Formula & Space group & Case & Method & Remark & Result \\
\hline
alpha-quartz SiO2 & - & substitutional As impurity at the Si site neighboring an O vacancy defect, total magnetic moment 0 μB for q = +1 and 1 μB for q = 0, metastable configuration at q = 0 & DFT-r2SCAN & one vibration describes it poorly; such barriers missed their lab check, and real ones can be far lower & classical capture barrier from the configuration-coordinate curves (hole capture at charge 0) 0.68 eV \\
monoclinic HfO2 & P2_1/c & substitutional Tc impurity at the Hf site, total magnetization (μB): 3 for q = 0, 2 for q = -1 & DD-r2SCAN & such barriers missed their lab check, and real ones can be far lower & Marcus capture barrier (electron capture at charge 0) 0.46 eV \\